{"compound": "Fr2MoBr6", "space_group": "Fm-3m, no. 225", "method": "r²SCAN+U+rVV10", "NN Mo–Br separation [Å]": 2.56, "NN Fr–Br separation [Å]": 3.82}
{"compound": "Ba4PdGa4", "space_group": "P42/nmc", "method": "r2SCAN meta-GGA", "NN Ga–Ga separation [Å]": 2.71, "NN Pd–Ga separation [Å]": 2.77, "NN Ba–Pd separation [Å]": 2.97}
{"compound": "ScPd2Si", "space_group": "Pnma, no. 62", "method": "r2SCAN meta-GGA", "NN Pd–Si separation [Å]": 2.43, "NN Sc–Si separation [Å]": 2.81}
{"compound": "Tc2As3", "space_group": "P-1, no. 2", "method": "r2SCAN meta-GGA", "NN Tc–As separation [Å]": 2.42, "NN As–As separation [Å]": 2.46}
{"compound": "C22H19NOSe", "space_group": "P1, no. 1", "method": "r²SCAN+rVV10", "NN C–H separation [Å]": 1.08, "NN C–O separation [Å]": 1.23, "NN C–N separation [Å]": 1.32, "NN C–C separation [Å]": 1.39, "NN C–Se separation [Å]": 1.82}
{"compound": "Li4BaCu3F12", "space_group": "Im-3", "method": "r2SCAN meta-GGA", "NN Cu–F separation [Å]": 1.90, "NN Li–F separation [Å]": 2.03, "NN Ba–F separation [Å]": 2.73}
{"compound": "Na3Y2TiTe6", "space_group": "C2/m, no. 12", "method": "r²SCAN+rVV10", "NN Ti–Te separation [Å]": 2.87, "NN Y–Te separation [Å]": 3.06, "NN Na–Te separation [Å]": 3.14}
{"compound": "Y5Fe2", "space_group": "C2/c, no. 15", "method": "r2SCAN meta-GGA", "NN Y–Fe separation [Å]": 2.79}
{"compound": "La6CoRuSn2", "space_group": "I4/mmm, no. 139", "method": "r2SCAN meta-GGA", "NN La–Co separation [Å]": 2.59, "NN La–Ru separation [Å]": 2.71, "NN La–Sn separation [Å]": 3.78}
{"compound": "Y2Ni2Sn", "space_group": "P4/mbm, no. 127", "method": "r2SCAN meta-GGA", "NN Ni–Ni separation [Å]": 2.45, "NN Y–Ni separation [Å]": 2.82, "NN Ni–Sn separation [Å]": 2.93}
{"compound": "UV2Se6", "space_group": "C2/m, no. 12", "method": "r²SCAN+rVV10", "NN V–Se separation [Å]": 2.39, "NN U–Se separation [Å]": 2.72}
{"compound": "SrCa2P", "space_group": "R-3m, no. 166", "method": "r²SCAN+rVV10", "NN Ca–P separation [Å]": 2.83, "NN Sr–Sr separation [Å]": 4.23}
{"compound": "Ni2Pd6Cu3", "space_group": "P-1, no. 2", "method": "r2SCAN meta-GGA", "NN Ni–Pd separation [Å]": 2.55, "NN Pd–Cu separation [Å]": 2.56}
{"compound": "CaLaRh2Al4", "space_group": "Amm2, no. 38", "method": "r2SCAN meta-GGA", "NN Rh–Al separation [Å]": 2.52, "NN La–Rh separation [Å]": 2.75, "NN Ca–Rh separation [Å]": 2.82}
{"compound": "RuCuSb6", "space_group": "C2/m, no. 12", "method": "r²SCAN+rVV10", "NN Ru–Sb separation [Å]": 2.60, "NN Cu–Sb separation [Å]": 2.64}
{"compound": "RbSrSiO3(OH)", "space_group": "P21, no. 4", "method": "r2SCAN meta-GGA", "NN H–O separation [Å]": 1.01, "NN Si–O separation [Å]": 1.62, "NN Sr–O separation [Å]": 2.46, "NN Rb–O separation [Å]": 2.74}
{"compound": "LaPdBi", "space_group": "P63mc, no. 186", "method": "r²SCAN+rVV10", "NN Pd–Bi separation [Å]": 2.82, "NN La–Pd separation [Å]": 3.11}
{"compound": "Ce2NiF10·8H2O", "space_group": "P21/c, no. 14", "method": "r²SCAN+U+rVV10", "NN O–H separation [Å]": 0.97, "NN H–F separation [Å]": 1.65, "NN Ni–O separation [Å]": 2.04, "NN Ce–F separation [Å]": 2.19}
{"compound": "Ti4Ni3Rh2", "space_group": "C2/m, no. 12", "method": "r2SCAN meta-GGA", "NN Ti–Ni separation [Å]": 2.44, "NN Ti–Rh separation [Å]": 2.55}
{"compound": "Y3CuN", "space_group": "Cmcm", "method": "r2SCAN meta-GGA", "NN Y–N separation [Å]": 2.43, "NN Y–Cu separation [Å]": 2.89}
{"compound": "La7Ag", "space_group": "Fm-3m", "method": "r2SCAN meta-GGA", "NN La–Ag separation [Å]": 3.62, "NN La–La separation [Å]": 3.62}
{"compound": "Pt2AgAu9", "space_group": "P4/mmm", "method": "r2SCAN meta-GGA", "NN Au–Au separation [Å]": 2.87, "NN Pt–Au separation [Å]": 2.87, "NN Ag–Au separation [Å]": 2.90}
{"compound": "CaCoGe3", "space_group": "Cmmm", "method": "r2SCAN meta-GGA", "NN Co–Ge separation [Å]": 2.30, "NN Ca–Ge separation [Å]": 3.08}
{"compound": "AgReCl6", "space_group": "C2/m, no. 12", "method": "r²SCAN+rVV10", "NN Re–Cl separation [Å]": 2.29, "NN Ag–Cl separation [Å]": 2.68}
{"compound": "Y3Mg2TiS8", "space_group": "R-3m, no. 166", "method": "r2SCAN meta-GGA", "NN Mg–S separation [Å]": 2.43, "NN Ti–S separation [Å]": 2.56, "NN Y–S separation [Å]": 2.69}
{"compound": "La5Ag4Al", "space_group": "P4/mmm, no. 123", "method": "r2SCAN meta-GGA", "NN La–Ag separation [Å]": 3.29, "NN La–Al separation [Å]": 3.30}
{"compound": "Hf3Fe2Zn3", "space_group": "P-62m, no. 189", "method": "r2SCAN meta-GGA", "NN Fe–Zn separation [Å]": 2.60, "NN Hf–Fe separation [Å]": 2.66}
{"compound": "CaCu4Al2", "space_group": "I4/mmm, no. 139", "method": "r2SCAN meta-GGA", "NN Cu–Cu separation [Å]": 2.43, "NN Al–Al separation [Å]": 2.58, "NN Ca–Cu separation [Å]": 2.78}
{"compound": "ScRu2Al", "space_group": "Imm2, no. 44", "method": "r2SCAN meta-GGA", "NN Sc–Ru separation [Å]": 2.62, "NN Ru–Al separation [Å]": 2.63}
{"compound": "BaCoRuO5", "space_group": "P-1", "method": "r²SCAN+U", "NN Co–O separation [Å]": 1.84, "NN Ru–O separation [Å]": 1.92, "NN Ba–O separation [Å]": 2.67}
{"compound": "RbMoBr6", "space_group": "C2/c, no. 15", "method": "r²SCAN+U+rVV10", "NN Mo–Br separation [Å]": 2.48, "NN Rb–Br separation [Å]": 3.42}
{"compound": "Nd2MoO6", "space_group": "I41/acd", "method": "r2SCAN meta-GGA", "NN Mo–O separation [Å]": 1.78, "NN Nd–O separation [Å]": 2.33}